First-principles data

compound & symmetry & theory & remark & result \\
\hline
Co1 Mo1 Nb1 Ru1 & No. 47 & PBE & - & longest Co bond length in the first coordination shell 2.786 Å \\
Ca1 Nb2 Se6 & No. 136 & SevenNet-0 (machine-learned potential) & without LO-TO splitting & highest optical phonon frequency at Γ 241 cm⁻¹ \\